DFT results

A sheet of ReMoS4 was studied in PBEsol, where its lattice parameter along the a axis equals 3.083 Å, its cell parameter along the b axis equals 5.455 Å, its mean nearest-neighbour (NN) spacing equals 2.378 Å, its height difference Δz between the highest and lowest atoms equals 3.296 Å, its minimum first-shell coordination distance d$_{min}$ of Mo equals 2.391 Å and its distance from molybdenum to the furthest atom in its first coordination sphere equals 2.440 Å. ZrMg$_2$SiO$_6$ in No. 146 was studied in rigid-ion Morse (force field), where its lowest optical-branch frequency at the BZ center (negative for an imaginary mode) equals 196.7 cm⁻¹. ZrTiS2Se2 in P3m1 (-3% biaxial strain in the (0001) plane) was studied in PBE+D3(BJ), where its average volume per atom equals 20.2 Å3/atom. Within r2SCAN, Si in Pm-3m (at 10 GPa) is found to have an average DOS within approximately ±0.2 eV of the Fermi level of 0.372 states/eV per atom and an average band velocity magnitude at E$_F$ of 13.81 10⁵ m/s. Zn4HfSiO8 in I-4 was studied in PBEsol (remark: doubtful), where its directional harmonic mean hole mass ⟨1/m$_h$*⟩⁻¹ equals 3.537 mₑ. Within PBE, indium gallium aluminum oxide (In2GaAlO6) in Cm is found to have an average volume per atom of 12.2 Å3/atom. GaCu$_2$ScO$_4$ in No. 164 was studied in r2SCAN, where its incompressibility equals 159 GPa. cesium erbium selenide (CsErSe4) in P4/nbm (under uniaxial strain of +1.6% in the [001] direction) was studied in SevenNet-l3i5 (machine-learned potential) (remark: not the ground state), where its strain energy equals 0.886 meV per atom and its σ$_{uniaxial}$ (tensile > 0) equals 0.588 GPa. cubic tungstia (+1.2% uniaxial strain along [111]) was studied in PBEsol (remark: without LO-TO splitting), where its top zone-centre optical mode equals 592 cm⁻¹. Within PBE, trichromium silicide (Cr$_3$Si) in No. 225 (remark: doubtful) is found to have a net magnetic moment μ of 0.47 μB per atom. Within PBE, magnesium wolframate (MgWO$_4$) in No. 141 is found to have a lowest optical-branch frequency at the BZ center (negative for an imaginary mode) of 44.93 cm⁻¹. Hg$_6$ZrMg in No. 187 was studied in r2SCAN, where its average DOS within approximately ±0.2 eV of the Fermi level equals 0.470 states/eV per atom.